{"compound": "diffusive transport of indium in the bulk of rhodium", "method": "PBEsol", "remark": "the same calculation in r2SCAN missed its lab check", "Em of the In–vacancy complex on Rh sites [eV]": 2.02}